Calculated properties

1. PtSiS in #29, (1 0 0) surface plane, film thickness 11.5 Å: PBEsol ionization potential 5.11 eV
2. RaCrS2, slab model of the (001) surface, thickness: approx. 9 Å, indexing: ordered cell: PBEsol work function 2.90 eV
3. GeSi6C6Sn in #8: r2SCAN lattice constant a 14.31 Å, lattice constant b 3.217 Å, lattice constant c 8.041 Å
4. K2NaAlP2 in #72, Cs_K defect, 1 out of 8: DD-r2SCANH computed widest gap near the Fermi level 2.897 eV, computed gap between filled and empty levels 2.897 eV
5. ZrPd5As in #123, neutral As_Pd defect (11-fold site), 28-atom simulation cell: optB88-vdW density of states within about 0.4 eV of the Fermi level 0.463 states/eV per atom
6. VSnSe4 in C2/m, sheet, 2 layers: HSE06+D3(BJ) (remark: doubtful: this k-mesh is coarse for a metal) work function 6.09 eV
7. Rb2InBiBr6 in #146, Ba_Rb defect (site 1 of 2), 1 out of 6: r2SCAN substitution energy -0.53 eV
8. NbIr, (101) film, about 9 Å thick: HISS work function 4.70 eV
9. MgGaAs in C2, (100) surface, 7.4 Å film: HSE12s electron affinity 4.14 eV
10. WMo2Se6 in #8, two-dimensional structure, 2 ML: rev-vdW-DF2 (remark: doubtful) ionization potential 5.27 eV
11. VMoO5 in P4/n, Na substituting for Mo, 1 in 4: vdW-DF-cx density of states within about 0.4 eV of the Fermi level 0.310 states/eV per atom, spin polarisation near the Fermi level -24.52 %, net spin moment of the cell 0.955 μB, largest spin moment on one atom 0.125 μB
12. Au3Cu in Pm-3m, Ta substituting for Au, 1 in 24: r2SCAN+D3(BJ)-ATM substitution energy 0.62 eV
13. Mo2C (dimolybdenum carbide) in #58: r2SCAN (remark: doubtful: the average over energy may be far from the value at the Fermi level itself, and can even change the other way) density of states within about 0.4 eV of the Fermi level 0.566 states/eV per atom
14. NiBiO4 in I41md, (110) surface, 7.1 Å film: HISS computed band gap 2.05 eV
15. RhNi2Zn3 in #123, Au_Ni defect, 1 out of 8: HSE06 density of states within about 0.4 eV of the Fermi level 0.245 states/eV per atom
16. 3R-copper indium oxide: r2SCAN+SOC computed widest gap near the Fermi level 0.697 eV, computed gap between filled and empty levels 0.697 eV
17. W2S5O in #139: r2SCAN density 4.921 g/cm³, mean distance to the nearest neighbour 2.177 Å, lattice constant a 6.620 Å, lattice constant c 8.378 Å, mean distance from O to its 2 nearest neighbours 1.921 Å, mean distance from S to its 2 nearest neighbours 2.331 Å
18. CoAl2S4 in #141, P_S defect, 1 out of 16: r2SCAN (remark: not the ground state; doubtful: the moment doesn't fit the electron count, so bands are partly filled on this k-mesh) net spin moment of the cell 11.23 μB, largest spin moment on one atom 2.423 μB
19. BaTiS4 in C2/c: PBEsol volume 26.7 Å³/atom
20. RbGaBiH in #156, neutral V_Bi defect, 36-atom cell, μ_i = μ_i(pure element): BEEF-vdW (remark: doubtful: it includes the strain energy of another functional's geometry) formation energy 1.76 eV
21. Pt5Pd3 in #123: PBEsol density of states within about 0.2 eV of the Fermi level 1.847 states/eV per atom, shear modulus (Hill average) 68.57 GPa, Young's modulus (Hill average) 189.0 GPa, elastic constant C11 371.4 GPa, elastic constant C12 184.4 GPa, elastic constant C13 222.9 GPa
22. Na3CrSiCO7 in #11: r2SCAN mean distance from Cr to its 6 nearest neighbours 2.011 Å
23. Pd2TeSe2S in #4, (1 0 0) surface plane, film thickness 18.3 Å: PBEsol mean distance to the nearest neighbour 2.386 Å, distance between the film's outermost nuclei 17.04 Å, shortest distance between two atoms 2.236 Å
24. Pt6Pd5Ga in #71: LDA density of states within about 0.4 eV of the Fermi level 1.229 states/eV per atom